Calculations on an In atom (bonded to 5 O; 3.61 Å from the defect) at an O vacancy holding two H (charge 0; as two H on metals; the missing O was bonded to 2 Ga; nearest metals Ga at 1.7 Å, Ga at 1.9 Å, Ga at 2.6 Å, In at 3.4 Å and In at 3.5 Å) in amorphous In-Ga mixed oxide with a molar In-to-Ga ratio of 1:2 with r²SCAN (remark: not checked against measurements; a learned potential made the glass; includes a lasting rearrangement of the glass; with the core hole its sign may differ) yield a ΔEB(In 1s, initial state) with respect to the pristine-film In average of 0.59 eV and an initial-state indium 1s core-electron binding energy minus that of the same atom without the defect of -0.04 eV.